Calculated properties

* silicon-doped AlGaN alloy (30% Al, doping level 10^19.45 cm^-3, growth conditions T = 1150 °C and Δμ(N) = −1 eV): HSE (32% exact exchange) defect energies with charge neutrality log10 of the free electrons per cm³ 19.33, supersaturation of the donor 0.460 eV
* 10^18.7 cm⁻³ Si in AlGaN with 90% Al, grown at 1120 °C and Δμ(N) = −0.18 eV: r2SCAN (Freysoldt) log10 of the free electrons per cm³ 16.15, supersaturation of the donor 0.253 eV